Simulation summary

compound, space group, case, lab value, functional, remark, result
SnZr2S6, #12, -, -, mBEEF, -, hole effective mass (harmonic mean over directions) 0.848 m0
zinc blende cadmium selenide, #216, biaxially strained by +2.4% in the (110) plane, "unstrained CdSe (sphalerite, F-43m): band gap 1.7 eV (300 K, direct)", DFT-HSE06, -, computed energy gap 1.29 eV
AgKC2, #123, -, -, DFT-HSE06, -, computed E_g^dir 3.659 eV
Zn2SiS4, #227, -, -, DFT-PBEsol, -, heat of formation -0.55 eV atom⁻¹
CdCs3H5, #140, -, -, DFT-PBEsol, -, heat of formation -0.22 eV atom⁻¹
ordered Sc0.6Al0.4N, #139, -, -, DFT (LDA), -, atomic volume 9.9 Å³/atom
V5Zn, Cmmm, -, -, DFT-PBEsol, without LO-TO splitting, highest-frequency Γ mode without LO–TO splitting 301 cm⁻¹
RbCsTeF6, #143, biaxially strained by +0.5% in the (0001) plane, -, PBEsol+D3(BJ), -, computed E_g^dir 4.733 eV
ZrTa5, #65, -, -, r²SCAN+SOC, -, atomic volume 18.8 Å³/atom
2H-tungsten diselenide, -, sheared by +3% between the [11-20] and [0001] axes, -, rVV10, -, lowest zone-center optical phonon frequency (negative if imaginary) 19.19 cm⁻¹
cesium dichlorobromide, #166, -, -, vdW-DF-cx, -, hole effective mass (harmonic mean over directions) 1.988 m0; G_H 7.41 GPa; polycrystalline Young's modulus (Hill) 18.57 GPa; second-order elastic constant C11 25.42 GPa; second-order elastic constant C12 8.45 GPa
SnAu2Sc, #123, -, -, PET-OMat-S (machine-learned potential), -, G_H 26.08 GPa; polycrystalline Young's modulus (Hill) 71.43 GPa; second-order elastic constant C11 116.9 GPa; second-order elastic constant C12 69.43 GPa; second-order elastic constant C13 77.65 GPa; second-order elastic constant C33 147.7 GPa
rock salt scandium monosulfide, #225, [001] axis strained uniaxially by -1.5%, -, DFT-r2SCAN, -, electronic DOS in a window of about ±0.2 eV centered on the Fermi energy 0.505 states/eV per atom; average Fermi velocity 7.561 10⁵ m/s; strain energy per atom 3.444 meV/atom; uniaxial normal stress (compression negative) -4.230 GPa
Ba2SrAs2, P-3m1, -, -, PET-MAD-S 1.6 (machine-learned potential), -, second-order elastic constant C44 22.20 GPa; ν (Hill average) 0.304; aggregate compressional wave velocity V_P 3.449 km s⁻¹; polycrystalline transverse sound velocity 1.829 km s⁻¹; elastic Debye temperature θ_D 183.1 K
ordered PbS0.75Se0.25, #12, -, -, DFT-PBEsol, doubtful, electron band mass 0.13 m0
Ca3S2BrCl, Cm, -, -, DFT (LDA), -, atomic volume 25.9 Å³/atom
IrMn2Ge, #123, -, -, PET-OMat-S (machine-learned potential), -, heat of formation -0.19 eV atom⁻¹
AlHfSc, #129, cell parameters taken from ScHfSn, -, r²SCAN+rVV10, -, electronic DOS in a window of about ±0.2 eV centered on the Fermi energy 0.858 states/eV per atom
tetragonal perovskite strontium hafnate, -, biaxially strained by +2% in the (001) plane, -, DFT-PBEsol, -, lowest zone-center optical phonon frequency (negative if imaginary) -103.0 cm⁻¹; average high-frequency dielectric constant 4.469; long-wavelength refractive index n_∞ averaged over polarisation directions 2.114; birefringence (n_e − n_o) 0.034
AlAgSe2O8, #12, -, -, SevenNet-0 (machine-learned potential), -, G_H 21.22 GPa; polycrystalline Young's modulus (Hill) 53.05 GPa; ν (Hill average) 0.250; aggregate compressional wave velocity V_P 3.947 km s⁻¹; polycrystalline transverse sound velocity 2.278 km s⁻¹; elastic Debye temperature θ_D 310.6 K
Pb5Si3, #8, -, -, DFT-PBEsol, without LO-TO splitting, highest-frequency Γ mode without LO–TO splitting 288 cm⁻¹
RbLiMg3O4, Cm, -, -, DFT-PBEsol, -, lowest zone-center optical phonon frequency (negative if imaginary) 95.86 cm⁻¹; average high-frequency dielectric constant 3.182; long-wavelength refractive index n_∞ averaged over polarisation directions 1.784
ordered Hf0.75Zr0.25S2, #164, -, -, DD-PBE0, -, computed E_g^dir 1.864 eV
ZnPdPtTi, #119, cell parameters taken from ScPtPdZn, -, DFT-PBEsol, -, "electronic DOS in a window of about ±0.2 eV centered on the Fermi energy 0.680 states/eV per atom; average Fermi velocity 1.941 10⁵ m/s; free-carrier plasma energy averaged over all directions 2.185 eV; in-plane Drude plasma frequency 2.251 eV; product of resistivity and electron mean free path, averaged over directions 30.66 10⁻¹⁶ Ω m²; resistivity–mean free path product in the basal plane 29.12 10⁻¹⁶ Ω m²"
AlTi7, #123, -, -, DFT-r2SCAN, "doubtful: the average over energy may be far from the value at the Fermi level itself, and can even change the other way", electronic DOS in a window of about ±0.2 eV centered on the Fermi energy 1.183 states/eV per atom
Al3RhRu2, #65, -, -, DFT-HSE06, -, atomic volume 13.1 Å³/atom
ScYSrTe4, #10, "under biaxial strain of +2.4% in the (001) plane, other dimensions fixed", -, GW (G₀W₀@r²SCAN), -, computed energy gap 1.89 eV
V2SnBaO8, #164, -, -, PBEsol+U, -, G_H 25.91 GPa; polycrystalline Young's modulus (Hill) 69.39 GPa; second-order elastic constant C11 133.1 GPa; second-order elastic constant C12 68.15 GPa; second-order elastic constant C13 40.96 GPa
Ca2Ba2SiGeS8, #6, -, -, PET-MAD-S 1.6 (machine-learned potential), doubtful: the cell and its end members may not have kept one structure, enthalpy of mixing ΔH_mix from the P21/m end members BaCaGeS4 and BaCaSiS4 0.826 meV/atom
HfZnO3, #161, cell parameters taken from ZnGeO3, -, DFT-r2SCAN, -, computed energy gap 4.82 eV
AlAuI4, #82, -, -, DFT (LDA), -, heat of formation -0.75 eV atom⁻¹
HgIn2Se2Te2, C2, -, -, DFT-HSE06, -, computed E_g^dir 1.210 eV